crystal	symmetry	case	functional	remark	result
B<sub>4</sub>PAsSb<sub>2</sub>	R3m	+1% uniaxial strain along [11-20], other dimensions held	v2-sregTM	-	calculated minimum direct band gap 1.226 eV
Ca<sub>3</sub>Mg<sub>2</sub>Cu<sub>2</sub>As<sub>4</sub>	P-3m1	-	PBE0	-	calculated minimum direct band gap 2.138 eV
ZnSiO<sub>3</sub>	R-3c	-	HSE06@PBE	-	calculated minimum direct band gap 4.979 eV
CsK<sub>2</sub>SbO<sub>4</sub>	I-42m	at 5 GPa	DFT (PBEsol)	-	calculated minimum direct band gap 3.033 eV
ordered Mg<sub>0.4</sub>Zn<sub>0.6</sub>S<sub>0.6</sub>Te<sub>0.4</sub>	R3m	on the lattice of Cd2Zn3S3Te2	revPBE0	-	calculated minimum direct band gap 1.942 eV
Ba<sub>3</sub>Zr<sub>2</sub>PbO<sub>9</sub>	P-3m1	-1.5% biaxial strain in the (0001) plane	HSE06 hybrid DFT	-	calculated minimum direct band gap 4.897 eV
IrPS	P2<sub>1</sub>3	+3.6% uniaxial strain along [001], other dimensions held	evGW0@r²SCAN	-	calculated minimum direct band gap 2.866 eV
ScSnIO<sub>6</sub>	P312	-	HISS	-	calculated minimum direct band gap 2.705 eV
RbIrSe2	R3m	on the lattice of KIrSe2	LAK	-	calculated minimum direct band gap 1.618 eV
Sr<sub>2</sub>HfO<sub>4</sub>	Pbam	-1.5% biaxial strain in the (001) plane	r2SCAN meta-GGA	-	calculated minimum direct band gap 3.945 eV
Mn<sub>2</sub>SnS<sub>4</sub>	Cmmm	-	HSE06 hybrid DFT	-	calculated minimum direct band gap 2.106 eV; largest on-site spin moment 4.545 μB
InAl<sub>3</sub>N<sub>3</sub>P	Pm	-0.75% biaxial strain in the (001) plane	r²SCANh	-	calculated minimum direct band gap 0.755 eV
ordered Cd<sub>0.75</sub>Hg<sub>0.25</sub>Se	I-42m	-	WC	doubtful: the gap is so narrow that the bands may be crossed or inverted	calculated minimum direct band gap 0.087 eV
B<sub>4</sub>NP<sub>2</sub>As	Cm	-	HSE06 hybrid DFT	-	calculated minimum direct band gap 1.652 eV; hole effective mass (harmonic mean over directions) 0.272 m_e
ordered Cd<sub>0.5</sub>Hg<sub>0.25</sub>Zn<sub>0.25</sub>Se	R3m	-	HSE06 hybrid DFT	-	calculated minimum direct band gap 1.000 eV
AlSiP	P3m1	-	HSE06 hybrid DFT	-	calculated minimum direct band gap 2.699 eV
ordered Sr<sub>0.25</sub>Ca<sub>0.75</sub>Te<sub>0.5</sub>S<sub>0.5</sub>	Cmmm	+1.5% biaxial strain in the (001) plane	AK13	-	calculated minimum direct band gap 3.020 eV
CaPbHf<sub>2</sub>O<sub>6</sub>	Imm2	+2% biaxial strain in the (100) plane	B1WC	-	calculated minimum direct band gap 4.490 eV
Zr<sub>2</sub>TiSiO<sub>8</sub>	Imm2	-	PBEsol0	-	calculated minimum direct band gap 4.691 eV
ordered Ba<sub>0.75</sub>Ca<sub>0.25</sub>S	P4/mmm	on the lattice of Ba3CaSe4	HSE06 hybrid DFT	-	calculated minimum direct band gap 3.232 eV
La3CuSnSe7	P63	-	DFT-LDA	-	calculated minimum direct band gap 1.292 eV
K<sub>2</sub>LiSb	R3m	-	HSE06 hybrid DFT	-	calculated minimum direct band gap 1.076 eV; hole effective mass (harmonic mean over directions) 0.414 m_e
ordered In<sub>0.4</sub>Al<sub>0.6</sub>N	R3m	at 5 GPa	DSH+SOC	-	calculated minimum direct band gap 2.597 eV
CaHfN2	P4/nmm	-	r2SCAN meta-GGA	-	calculated minimum direct band gap 2.221 eV